GaAl2As3 (Imm2), (100) surface, 8.1 Å film | HSE06@PBE | EA: 3.8 eV
Al<sub>2</sub>PAs (R3m, #160), (11-20) surface plane, thickness t = 7.9 Å | HSE06@PBE | EA: 4.0 eV
CdSiCTe (R3m, #160), (11-20) surface plane, thickness t = 5.8 Å | DFT (r2SCAN) | EA: 4.4 eV
Sc<sub>2</sub>SeTe<sub>2</sub>, two-dimensional (2D) nanosheet | DFT-PBEsol (remark: doubtful) | EA: 4.8 eV
CdHgBr4 (C2/m), sheet, 2 layers | PBEsol+D3(BJ) | EA: 5.1 eV
GaTe (gallium telluride), two-dimensional (2D) nanosheet | DFT (r2SCAN) | EA: 3.9 eV
TiGe<sub>2</sub>O<sub>6</sub> (C2, #5), (001) surface plane, thickness t = 17.6 Å | PBE+U | EA: 4.1 eV
SnPtS<sub>2</sub>Se<sub>2</sub> (Pm, #6), two-dimensional (2D) nanosheet, layer count 2 | DFT (LDA) (remark: doubtful) | EA: 5.4 eV
zinc-blende GaAs (F-43m), (110) surface, 6.0 Å film | hybrid DFT (HSE06) | EA: 4.6 eV [measured: electron affinity = 4.07 eV (single crystal, (110) face, photoelectric threshold minus gap)]
TlVO<sub>3</sub> (thallium metavanadate) (Pbcm, #57), (010) surface plane, thickness t = 16.4 Å | r²SCANh | EA: 4.0 eV
cubic SrF2 (Fm-3m), (111) surface, 6.6 Å film | PW91 | EA: 0.5 eV
InSbTe<sub>3</sub>, two-dimensional (2D) nanosheet | DFT (r2SCAN) (remark: doubtful) | EA: 5.0 eV